Simulation summary

| formula | system | method | remark | result |
|---|---|---|---|---|
| Mo(110) with one threefold-site O atom per two top-layer Mo atoms (2×1 periodicity) | Cl atom (bonded to 3 Mo of the surface) of reacted SiHCl3 (split into Cl2HSi (on O) and Cl (on Mo)), adsorbed at an areal density of 0.89/nm² | PBEsol ΔSCF on r2SCAN+rVV10 geometries | its lab check passed, but had no case like this; other products may be lower | chlorine 2p3/2 electron binding energy below the Fermi level after calibration against a single experimental peak 199.18 eV |
| clean AlN(10-10) | Cl atom (bonded to Al of the surface) of reacted HCl (split into Cl (on Al) and H (on N)), adsorbed at an areal density of 1.08/nm² | r2SCAN ΔSCF on r2SCAN+rVV10 geometries | its lab check passed, but had no case like this; other products may be lower | Cl 2p3/2 BE (vs. E_vac of the adsorbate-free surface, one-point calibration to experiment) 203.37 eV |